Simulation summary

GdTlOSe (P4/nmm) by HSE06 hybrid DFT → calculated minimum direct energy gap 1.63 eV